Simulation summary

1,2-ethanedithiol adsorbed on amorphous SiO2 with 4.1 OH per nm² (1.45 nm² cell) was studied in r2SCAN+rVV10 (remark: not checked against measurements; one patch of a glass that a learned potential made; the slab has a lower form), where its molecular ΔE_ads (negative for binding) equals -0.89 eV.